First-principles data

HSE06 gives a Hᵢ× center in monoclinic In₅AsSb₄ (space group #8) (30-atom cell) a calculated widest band gap in the vicinity of the Fermi level of 0.227 eV and a calculated HOMO-LUMO gap of 0.000 eV.